BN (boron nitride) (space group F-43m), substitutional Ni on the B site at a perfect screw dislocation, Burgers vector 1/2⟨110⟩, line along ⟨110⟩, lowest-energy core found, one defect per 10.2 Å of dislocation line
functional: DFT-r2SCAN
shortest bond length of Ni at the dislocation core in the -1 charge state: 1.82 Å
Loewdin partial charge of the nickel atom at the dislocation core, for overall defect charge -1: 1.18 e
Hirshfeld moment on the Ni atom at the dislocation core (q = -1): 1.37 μB
distance of the lowest-energy site from the dislocation core centre, charge state -1: 2.4 Å
excess Voronoi cell volume in the defect-free core at its preferred segregation site (charge state -1): 4.6 %